Q: What does DFT-r2SCAN give for PAsTe3 (P2_1/m)?
A: The crystal density is 5.572 g/cc, the average nearest-neighbor distance ⟨d_NN⟩ is 2.697 Å, the unit-cell parameter a is 7.175 Å, the b-axis lattice constant is 3.972 Å, the unit-cell parameter c is 10.49 Å and the angle β between the conventional lattice vectors a and c is 103.1 °.

Q: What does r²SCAN+D3(BJ) give for In2CF2 (R-3m)?
A: The formation enthalpy is -0.98 eV/atom.

Q: What does MACE-MPA-0 (machine-learned potential) give for Ti3Mn8Al (P3m1)?
A: The formation enthalpy is -0.33 eV/atom.

Task: estimate the DFT-r2SCAN result for Li8Cu (I4/mmm).
Answer: R(589 nm) 91.79 %, index of refraction at 589 nm 0.243, extinction coefficient k at 589 nm 3.213, index of refraction at 193 nm 0.445 and extinction coefficient k at 193 nm 0.817

Q: What does DFT-PBEsol give for Sn3O (R32)?
A: The crystal density is 7.028 g/cc, the average nearest-neighbor distance ⟨d_NN⟩ is 2.319 Å, the unit-cell parameter a is 6.230 Å, the unit-cell parameter c is 31.39 Å and the mean bond length between the Sn site and its 2 nearest neighbours is 2.594 Å.

Q: What does DFT-r2SCAN give for HfNb5VN7 (I4mm)?
A: The formation enthalpy is -1.32 eV/atom.

Q: What does DFT-PBEsol give for CdTiVO4 (Cm) (on the lattice of MnTiVO4)?
A: The net magnetic moment μ is 0.32 Bohr magnetons per atom.

Q: What does DFT (LDA) give for In6P4AsSb (P3m1)?
A: The calculated band gap is 0.00 eV.

Task: estimate the rVV10 result for C7H5Br2NO2 (P-1) (-1% strain applied along the [010] axis) (remark: doubtful).
Answer: electron band mass 5.79 mₑ

Q: What does LAK give for CoNiSe3 (R-3)?
A: The DOS within ~0.2 eV of E_F is 0.711 states/eV per atom.

Task: estimate the DFT-r2SCAN result for In4Ga3P3As4 (R3m) (under an applied pressure of 4.5 GPa).
Answer: average volume per atom 23.4 Å3/atom

Task: estimate the r²SCAN+rVV10 result for RbKSrCr2O8 (R3m) ((0001) plane strained biaxially by +1.5%).
Answer: elastic strain energy 1.757 meV/atom and direction-averaged in-plane stress σ_ip (positive for tension) 1.226 GPa